{"formula": "wz-AlN:Zn,Ti with 8.33% Zn and 8.33% Ti as percentages of all cation sites", "case": "(0001) layer biaxially strained by +1%, one Al₄₀Zn₄Ti₄N₄₈ quasirandom cell, no configurational averaging", "xc": "r2SCAN+rVV10", "crystal volume per cation-sublattice site [Å^3]": 21.53, "c-to-a ratio": 1.563, "mean dimensionless internal parameter, u": 0.3869, "mean in-plane stress (tensile positive) [GPa]": 4.2}
{"formula": "a-InGaZnO₄ with interstitial H", "case": "charge: +1, species: hydroxyl, metal neighbors of O: Ga 2.11 Å, Zn 2.11 Å, In 2.19 Å, H to next O: 2.42 Å", "xc": "DFT-r2SCAN", "remark": "a learned potential made the glass; this method's wavenumbers just missed their lab check", "harmonic O-H stretching frequency [1/cm]": 3706, "O–H bond length [Å]": 0.969, "Bader charge on H [e]": 0.59}
{"formula": "bixbyite In2O3", "sg": "Ia-3", "case": "Hf on In's site, in its lowest form at each charge", "xc": "DFT-HSE06", "remark": "not checked against measurements", "formation energy change ΔE_form at the VBM for defect charge +1 and a -1.5% hydrostatic change in cell volume [meV]": -17, "formation energy change ΔE_form at the VBM for defect charge +1 and a +1.5% hydrostatic change in cell volume [meV]": 18, "change in defect formation energy at -2% biaxial strain in the (001) plane, most favorable orientation, charge state +1, Fermi level at the VBM [meV]": 5, "change in defect formation energy at +2% biaxial strain in the (001) plane, most favorable orientation, charge state +1, Fermi level at the VBM [meV]": 46, "formation enthalpy change of the defect in charge state +1 with uniaxial loading along [110] to -1% strain, preferred orientation, Fermi energy at the valence-band edge [meV]": -3, "formation enthalpy change of the defect in charge state +1 with uniaxial loading along [110] to +1% strain, preferred orientation, Fermi energy at the valence-band edge [meV]": 4}
{"formula": "Pt_5 cluster on the clean Ti-terminated TiN(111) surface", "case": "most favorable adsorption geometry found, cluster unreacted with the surface", "xc": "DFT-PBEsol", "remark": "the same calculation in r2SCAN+rVV10 missed its lab check; includes a change of the slab's own moment; a larger cell may hold a lower, longer shape; the slab's magnetism may be an artefact", "energy gain per atom on clustering of isolated adatoms (positive if clustering is favorable) [eV]": 0.14, "detachment energy of one atom to an isolated adatom [eV]": 0.18, "energy per atom above the bulk-metal reference [eV]": -1.12, "E_3 + E_2 − E_N (adsorbed clusters, N the total number of atoms) [eV]": 0.31}
{"formula": "a-InGaZnO (In:Ga:Zn = 2:1:1)", "case": "Ga atom (bonded to 4 O; 3.81 Å from the defect) at interstitial H (charge -1; as a hydroxyl; nearest metals Ga at 2.4 Å, In at 2.7 Å, In at 2.7 Å, In at 2.8 Å and In at 2.8 Å)", "xc": "DFT-r2SCAN", "remark": "such values missed their lab check; a learned potential made the glass; metals trap two of the electrons, and in HSE06 such forms are almost never as stable as charge +1", "C_Q(⁷¹Ga) [MHz]": -20.8, "η_Q": 0.56}
{"formula": "Si₂N₂O (disilicon dinitride oxide)", "sg": "Cmc2₁", "case": "pair made of antisite oxygen on the nitrogen sublattice and a nitrogen vacancy, spin-1/2 center with charge +1 and roughly C1 symmetry", "xc": "DD-PBE0 on HSE06 geometries", "remark": "this charge is never the stable one", "integrated spin density summed over all N sites [electrons]": 0.16, "integrated spin density summed over all O sites [electrons]": 0.14, "integrated spin density summed over all Si sites [electrons]": 0.71}
{"formula": "alpha-aluminum oxide", "case": "pair made of a nitrogen substitutional on oxygen and the hydrogen interstitial, charge -1, spin 1/2, about C1 symmetry, nucleus: O with 4 Al at 1.87 to 1.99 Å and 1 H at 2.04 Å, 2.04 Å from the atom with the most spin", "xc": "DFT-HSE06", "remark": "this charge is never the stable one", "isotropic ¹⁷O hyperfine constant A_iso [MHz]": -39.7, "b(¹⁷O) in A∥ = a + 2b [MHz]": -9.36, "¹⁷O quadrupolar coupling constant C_Q [MHz]": 2.26, "quadrupolar asymmetry parameter η_Q": 0.47, "site spin magnetisation (Voronoi-cell integration) [electrons]": 0.051, "s-projected spin magnetization within the atom's PAW sphere [electrons]": 0.005}
{"formula": "4H polytype of SiC (P6₃mc) with tin substituted for 2.08% of its carbon atoms (1.0×10²¹ dopants per cm³)", "case": "r2SCAN cell dimensions of the dopant-free crystal, periodic neutral dopants, h site 4-fold coordinated by Si, local point group 3m, spin-orbit effects excluded", "xc": "DFT-r2SCAN", "remark": "not checked against measurements; another form is close in energy, and other methods may prefer it; the valence band edge is ill-defined", "dopant-induced energy shift of the lowest-lying state split from the valence-band edge [eV]": -0.230, "SW of the lowest VBM sublevel [%]": 68, "doping shift ΔE_v of the second-lowest-energy component of the split VB edge [eV]": 0.776, "share of the valence-band-edge spectral weight in the second-lowest split level [%]": 26}
{"formula": "alpha-quartz SiO2", "sg": "P3221", "case": "interstitial Zn", "xc": "DFT-HSE06", "remark": "a lower state may be missing; the host's gap may be too narrow; this method missed its lab check", "(0/2-) thermodynamic transition level above the valence band edge [eV]": 6.96, "(0/2-) thermodynamic transition level below the conduction band edge [eV]": 0.86}
{"formula": "diamond cubic Si", "sg": "Fd-3m", "case": "interstitial Sc, charge 0, spin 3/2, about Td symmetry, nucleus: Si with 4 Si at 2.35 to 2.36 Å, 5.96 Å from the atom with the most spin, mean of 12 alike", "xc": "DFT-HSE06", "remark": "the ground state is unsure; sensitive to the k-mesh", "site spin magnetisation (Voronoi-cell integration) [electrons]": 0.008, "s-projected spin magnetization within the atom's PAW sphere [electrons]": 0.002, "p-orbital spin population in the atom's PAW sphere [electrons]": 0.001}
{"formula": "Mn impurity at the Σ5 (310)[001] symmetric tilt grain boundary in face-centered cubic Ir", "case": "0.94 nm² per solute atom", "xc": "RPBE", "remark": "only its sign in r2SCAN was checked against measurements", "free-surface minus interface segregation energy per solute atom (Rice-Wang, negative = embrittling), with the solute at its as-cleaved surface site [eV]": 0.08}
{"formula": "clean W(110) surface", "case": "C atom (in C8H10O2Ru; bonded to 3 C and Ru; one of 2 alike) of reacted tricarbonyl(2,3-dimethylbutadiene)ruthenium (split into C8H10O2Ru (on W) and CO (on W)), 0.88 nm⁻² coverage", "xc": "RPBE ΔSCF on r2SCAN+rVV10 geometries", "remark": "not checked against measurements; other products may be lower; a charge-transfer final state, so the main line may lie higher", "core-level C 1s binding-energy shift (relative to C bonded to 3 C and Ru in gaseous Ru(dmbd)(CO)3, after adding the adsorbate-free surface's work function) [eV]": -1.44}